CaMgCu2Ge2 (space group P4/nmm) by DFT (PBEsol) => net magnetization 0.0 Bohr magnetons per atom
K2BaBr4 (space group I-42d, tetragonal) by hybrid DFT (HSE06) => theoretical minimum direct energy gap 5.73 eV